First-principles data

At the DD-r²SCAN level, fluorine at the oxygen position neighboring a magnesium vacancy in magnesium monoxide (lowest-energy configuration for each charge state) (remark: not checked against measurements) shows a transition level above valence band (+1/0) of 1.36 eV, a pressure coefficient of the transition level's height above the valence band (+1/0) of -7 meV/GPa and a pressure coefficient of the transition level's depth below the conduction band (+1/0) of 72 meV/GPa.

At the DD-RSH-CAM + a hydrogenic model with r²SCAN's band mass level, an interstitial arsenic atom in tungstia in P2$_1$/c (remark: a lower state may be missing; this method missed its lab check) shows a transition level above valence band (+3/+2) of 3.78 eV, a transition level below conduction band (+3/+2) of 0.11 eV, a transition level above valence band (+2/+1) of 3.84 eV, a transition level below conduction band (+2/+1) of 0.05 eV, a transition level above valence band (+1/0) of 3.88 eV and a transition level below conduction band (+1/0) of 0.01 eV.

According to DD-RSH-CAM, carbon at the germanium position in cristobalite-like germanium(IV) selenide in I$\bar{4}$2d (remark: the carriers may be the host's own) has a transition level above valence band (0/-2) of 2.41 eV and a transition level below conduction band (0/-2) of 0.47 eV.

According to HSE, a calcium vacancy in fluorite calcium difluoride (lowest-energy configuration for each charge state) (remark: not checked against measurements) has a transition level above valence band (-1/-2) of 1.81 eV.

At the r²SCAN with HSE06 band edges level, hydrogen at the nitrogen position in β-trisilicon tetranitride (2c Wyckoff site, 3 Si neighbors, mean distance 1.73 Å) (remark: the host's gap may be too narrow) shows a transition level above valence band (+2/0) of 2.11 eV, a transition level below conduction band (+2/0) of 3.66 eV, a transition level above valence band (0/-2) of 4.46 eV and a transition level below conduction band (0/-2) of 1.31 eV.

At the HSE level, boron at the hafnium position in ferroelectric orthorhombic hafnium(IV) oxide (remark: the host's gap may be too narrow; not checked against measurements) shows a transition level above valence band (+1/-1) of 1.28 eV and a transition level below conduction band (+1/-1) of 4.79 eV.

At the r²SCAN with HSE06 band edges + a polaron self-interaction correction level, zinc at the silicon position in zircon-type hafnium(IV) silicate (remark: may be too deep; the host's gap may be too narrow; the carriers probably lie mostly on the host's atoms) shows a transition level above valence band (-1/-2) of 2.27 eV and a transition level below conduction band (-1/-2) of 4.98 eV.

At the DD-r²SCAN level, Ge on Al's site next to a vacancy of Al in wurtzite AlN in P63mc (in its lowest form at each charge) (remark: not checked against measurements) shows a transition level above valence band (0/-1) of 2.56 eV, a pressure coefficient of the transition level's height above the valence band (0/-1) of 1 meV/GPa and a pressure coefficient of the transition level's depth below the conduction band (0/-1) of 43 meV/GPa.